Calculated properties

When gaseous Co(CO)2(NO)(CNMe) (name: dicarbonyl(methyl isocyanide)(nitrosyl)cobalt) is calculated with ωB97M-V//ωB97X-D3(BJ) (remark: spin-contaminated), the RMS radius of the excess-electron orbital in the relaxed anion is 1.7 angstrom.

When gaseous InMe(NMe2)2 (name: bis(dimethylamido)(methyl)indium) is calculated with ωB97M-V//ωB97X-D3(BJ), the RMS radius of the excess-electron orbital in the relaxed anion is 2.4 angstrom.

We ran ωB97M-V//ωB97X-D3(BJ) on gaseous RhBr(CO)2 (name: bromodicarbonylrhodium) and found that its RMS radius of the excess-electron orbital in the relaxed anion is 1.9 angstrom.